compound, space group, case, theory, result, lab value
monoclinic Fe2O3, C2/m, -, r2SCAN+U, crystal density 4.84 g/cm³; energy above the lowest-energy combination of other phases 57 meV atom⁻¹, "Fe2O3 (hexagonal, R-3c): density = 5.25 g/cm³ (298 K)"
orthorhombic MnRb3O4, Cmc21, -, GGA-PBE, crystal density 3.70 g/cm³; cohesive energy E_c 4.02 eV per atom, -
cubic AuCa, Pm-3m, spin-unpolarized, r²SCAN, crystal density 8.40 g/cm³; cohesive energy E_c 3.57 eV per atom; electronic DOS g(E_F) 0.66 per eV per atom, -
rhombohedral BiIn2, R-3m, -, r²SCAN, crystal density 8.38 g/cm³; cohesive energy E_c 2.37 eV per atom; electronic DOS g(E_F) 0.43 per eV per atom, -
scheelite-type CrTbO4, -, -, r2SCAN+U, crystal density 6.44 g/cm³; energy above the lowest-energy combination of other phases 10 meV atom⁻¹, -
rhombohedral Mn2YNaO6, R32, -, r²SCAN, crystal density 5.26 g/cm³; energy above the lowest-energy combination of other phases 69 meV atom⁻¹; cohesive energy E_c 5.33 eV per atom, -
monoclinic Sb2Te2Se, P21/m, -, r2SCAN+rVV10, crystal density 5.99 g/cm³; cohesive energy E_c 2.83 eV per atom, -
SbBO3, Pc, -, r2SCAN+D4, crystal density 4.33 g/cm³; energy above the lowest-energy combination of other phases 72 meV atom⁻¹, -